Calculations on hexagonal PtPb (10-10) (7.5 Å thick) with PBEsol yield an average nearest-neighbor distance ⟨d<sub>NN</sub>⟩ of 2.749 Å, a height difference between the highest and lowest nuclei in the film of 5.877 Å and a minimum interatomic distance of 2.719 Å.
Calculations on AuCu<sub>3</sub>Sn<sub>4</sub> (10-10) (space group P-3m1, no. 164) (7.4 Å thick) with PBE yield an average nearest-neighbor distance ⟨d<sub>NN</sub>⟩ of 2.616 Å, a height difference between the highest and lowest nuclei in the film of 5.838 Å and a minimum interatomic distance of 2.519 Å.
With PBEsol, we obtain for the (100) facet of hafnium dioxide (HfO<sub>2</sub>) (space group P4<sub>2</sub>/nmc, no. 137) (7.1 Å thick) an average nearest-neighbor distance ⟨d<sub>NN</sub>⟩ of 2.007 Å, a height difference between the highest and lowest nuclei in the film of 5.653 Å and a minimum interatomic distance of 1.990 Å.
With PBEsol, we obtain for Ga<sub>2</sub>AlP<sub>2</sub>As (010) (space group Cm, no. 8) (7.8 Å thick) an average nearest-neighbor distance ⟨d<sub>NN</sub>⟩ of 2.351 Å, a height difference between the highest and lowest nuclei in the film of 6.488 Å and a minimum interatomic distance of 2.323 Å.
Calculations on a 2D slab of SnGeS<sub>2</sub>Se<sub>2</sub> (space group Pm, no. 6) (2-layer slab) with PBE+D3(BJ) yield an average nearest-neighbor distance ⟨d<sub>NN</sub>⟩ of 2.523 Å, a thickness t measured between outermost atomic centres of 8.903 Å and a mean layer spacing of 5.872 Å.
With PBE, we obtain for the (100) surface of GeSiO4 (space group C2) (4.2 Å film) an average nearest-neighbor distance ⟨d<sub>NN</sub>⟩ of 1.661 Å, a height difference between the highest and lowest nuclei in the film of 2.462 Å and a minimum interatomic distance of 1.619 Å.
With PBE+D3(BJ), we obtain for a 2D slab of ordered SnS<sub>1.75</sub>Se<sub>0.25</sub> (space group Pm, no. 6) (2-layer slab) an average nearest-neighbor distance ⟨d<sub>NN</sub>⟩ of 2.591 Å, a thickness t measured between outermost atomic centres of 8.997 Å and a mean layer spacing of 5.870 Å.
With PBE, we obtain for CoNiGe<sub>2</sub> (010) (space group Pmc2<sub>1</sub>, no. 26) (17.8 Å thick) an average nearest-neighbor distance ⟨d<sub>NN</sub>⟩ of 2.335 Å, a height difference between the highest and lowest nuclei in the film of 16.43 Å and a minimum interatomic distance of 2.295 Å.
With PBE, we obtain for the (101) facet of copper(II) oxide (CuO) (space group P4<sub>2</sub>/mmc, no. 131) (7.7 Å thick) an average nearest-neighbor distance ⟨d<sub>NN</sub>⟩ of 1.882 Å, a height difference between the highest and lowest nuclei in the film of 6.186 Å and a minimum interatomic distance of 1.843 Å.
With r2SCAN+D3(BJ), we obtain for a 2D slab of rhombohedral bismuth(III) telluride (layer number N = 1) an average nearest-neighbor distance ⟨d<sub>NN</sub>⟩ of 3.095 Å, a thickness t measured between outermost atomic centres of 7.550 Å and an a of 4.373 Å.
Calculations on IrCo<sub>3</sub>Ru<sub>2</sub> (10-10) (space group P-3m1, no. 164) (4.5 Å thick) with PBEsol yield an average nearest-neighbor distance ⟨d<sub>NN</sub>⟩ of 2.426 Å, a height difference between the highest and lowest nuclei in the film of 3.457 Å and a minimum interatomic distance of 2.352 Å.
With PBE, we obtain for SrCo<sub>2</sub>As<sub>2</sub> (101) (space group I4/mmm, no. 139) (7.5 Å thick) an average nearest-neighbor distance ⟨d<sub>NN</sub>⟩ of 2.458 Å, a height difference between the highest and lowest nuclei in the film of 6.371 Å and a minimum interatomic distance of 2.244 Å.